Computed values

Crystal  Space group  System  Functional  Remark  Result
wurtzite zinc(II) oxide  P6₃mc  pair made of a missing zinc atom and zinc-site silver, charge 0, spin 1/2, about Cs symmetry, nucleus: Zn with 4 O at 1.97 to 1.98 Å, 2.99 Å from the atom with the most spin  HSE06  -  ⁶⁷Zn electric quadrupole coupling e²qQ/h -0.67 MHz; Voronoi atomic spin population ρ -0.003 electrons; atomic s spin population ρs (PAW sphere) -0.001 electrons; spin-up minus spin-down p occupation in the atom's PAW sphere -0.001 electrons
Langmuir–Hinshelwood step Al(CH₃CH(CH₂)CH₃)2* + NiCl₂* → Al(CH₃CH(CH₂)CH₃)2Cl* + NiCl* on the Al-terminated Ni₂Al₃(101̄1) slab  -  -  harmonic transition-state theory on RPBE//rev-vdW-DF2  a lower path, on which other bonds change too, may exist  200 °C forward rate constant per site at unit coverages, log10(k/s⁻¹) 4.6; 300 °C forward rate constant per site at unit coverages, log10(k/s⁻¹) 6.1; 400 °C forward rate constant per site at unit coverages, log10(k/s⁻¹) 7.1; lg(k_rev/s⁻¹) at 300 °C, site-normalised, unit coverages 6.6